Computed values

Compound  Space group  Case  Theory  Result
beta-NaFeO2-type cadmium germanium nitride(010)  -  -  r2SCAN meta-GGA  surface formation energy 1.62 J/m²
hexagonal In3Pt2Sc3  P-62m  -  phonons alone in PBEsol, at 300 K  electronic mean free path ℓ at room temperature 5.7 nm
tetragonal Cd12Nd(001)  I4/mmm  -  r2SCAN meta-GGA  surface formation energy 0.75 J/m²
monoclinic AuAsS  P2_1  -  rev-vdW-DF2  calculated Eg 0.00 eV
orthorhombic Bi3CaO7  Pnma  -  r2SCAN meta-GGA  mean atomic volume 15.5 Å³ per atom
monoclinic V6C5  C2/m  -  r2SCAN meta-GGA  unscreened plasma frequency ωp from the r²SCAN functional 3.25 eV; line resistivity at 8 nm linewidth and 300 K (square cross-section, r2SCAN) 38.7 micro-ohm cm; Ziman resistivity ρe-ph at T = 77 K (r²SCAN) 1.42 micro-ohm cm; electron transport lifetime τtr at room temperature (Drude model, r2SCAN) 15.2 fs; r2SCAN relative temperature coefficient of the electron-phonon resistivity, d(ln ρ)/dT, at room temperature 0.493 % per K; resistivity anisotropy ρ_max/ρ_min 1.40
tetragonal ordered In0.5Al0.5Te  I4/mcm  -  r2SCAN meta-GGA  electron effective mass m* 0.39 m₀
NaLuO2  R-3m  -  r2SCAN meta-GGA  mean atomic volume 13.1 Å³ per atom
monoclinic GaZnCuSe3  Cm  -  HSE06 hybrid DFT  net spin moment 0.00 μB per atom
KZn2(BO3)Br2  R32  (10-14) surface  r2SCAN meta-GGA  surface formation energy 0.37 J/m²
trigonal SrNa2O2  P-3m1  -  r2SCAN meta-GGA  mass density 3.66 g/cm3; energy above the convex hull of competing phases 16 meV per atom; E_coh per atom 3.91 eV atom⁻¹
tetragonal SnInAgSe4  I-4  temperature: 300, grain: 20, mass of: Ag, mass: 63.5  Boltzmann equation in r2SCAN+rVV10, with Ag's mass set to 63.5  wave-like tunneling fraction of the lattice thermal conductivity at room temperature from the Boltzmann transport equation in r2SCAN with the mass of one element altered 2.92 %; 4-phonon to total scattering rate ratio τ_4ph⁻¹/τ_tot⁻¹ for heat-carrying modes with one element's mass rescaled (phonon BTE, r2SCAN, 300 K) 20.5 %; phonon mean free path at 50% cumulative lattice thermal conductivity at room temperature (BTE, r2SCAN, one element's mass changed) 49.2 nm; lattice thermal conductivity along the a axis at room temperature from the Boltzmann transport equation in r2SCAN with the atomic mass of one element changed 1.75 W/(m·K); r2SCAN lattice thermal conductivity κ_lat in the b direction at room temperature from the Boltzmann transport equation with one element's mass altered 1.75 W/(m·K); c-axis lattice thermal conductivity at room temperature from the Boltzmann transport equation in r2SCAN with the atomic mass of one element altered 2.52 W/(m·K)